1. TiN(111)/orthorhombic Hf0.5Zr0.5O2/TiN(111) stack with 5.6 additional O atoms per nm², Hf atom (bonded to 6 O at 2.05 to 2.43 Å and 1 N at 2.09 Å; bonded to the added N; 2.8 Å into the orthorhombic Hf0.5Zr0.5O2 from the electrode's outer plane that the polarization points towards) at N on O's site (1.5 Å outside the electrode's outer plane that the polarization points towards) in a stack: LAK ΔSCF on r2SCAN geometries (remark: atoms' shifts narrowly missed their lab check; one small model of the interface; the oxide has a head-to-head domain wall; a final state screened by an electron from the metal, up to 1 eV under the poorly screened one; the oxide's binding energies are probably too high) difference of the Hf 4f binding energy from that of gaseous HfF4 (the solid's counted from the Fermi level, and the gas's from the vacuum level) -8.40 eV
2. rutile germania (space group P42/mnm), point defect H_O: DD-RSH-CAM + a hydrogenic model with r2SCAN's band mass (remark: the host's gap may be too wide; this method missed its lab check) transition level above valence band (+1/0) 5.17 eV, transition level below conduction band (+1/0) 0.02 eV
3. amorphous SnO2, one Ar atom: transition-state theory on r2SCAN on r2SCAN+rVV10 geometries (remark: not checked against measurements; a learned potential made the glass; uncertain by an order of magnitude or more; a real film may be far more permeable; in some cells a lower path may be missing, or what the saddle joins is unconfirmed, or the top is approximate, as no saddle converged) log10 of the permeability in mol/(m s Pa) (dilute gas, 25 °C, median over 5 cells) -104.7, log10 of the permeability in mol/(m s Pa) (dilute gas, 200 °C, median over 5 cells) -71.2, log10 of the permeability in mol/(m s Pa) (dilute gas, 400 °C, median over 5 cells) -54.3
4. amorphous Ga-Zn oxide (Ga:Zn = 5:1), O atom (neighbours Ga at 1.82 Å (which has 4 O), Ga at 1.87 Å (4 O), Zn at 2.26 Å (5 O)), defect-free, quenched sample 4, rearranged to a lower form, 1 eV broadening, energy scale calibrated to ZnO's measured peak: LAK with a full core hole on r2SCAN geometries (remark: not checked against measurements; a learned potential made the glass) peak cross-section of the O K-edge absorption (1st of 2 peaks) 1.24 Mb, peak cross-section of the O K-edge absorption (2nd of 2 peaks) 0.40 Mb